First-principles data

| Crystal | Space group | Theory | Cell parameter a [angstrom] | Lattice constant c [angstrom] | Mass per unit volume [g/cm^3] | Mean nearest-neighbour distance [angstrom] | Average distance between S and its 6 nearest neighbours [angstrom] |
|---|---|---|---|---|---|---|---|
| tetragonal CaSn$_2$S$_3$ | I4/mmm, #139 | DFT (PBEsol) | 4.040 | 17.22 | 4.416 | 2.826 | 2.861 |